{"compound": "B6GaO18ScSr6", "space_group": "R-3", "method": "hybrid DFT (HSE06)", "calculated band gap [eV]": 6.67}
{"compound": "AlCTi2 MAX phase", "method": "phonons alone in PBEsol, at 300 K", "mean free path of electrons at 300 K [nm]": 15.9}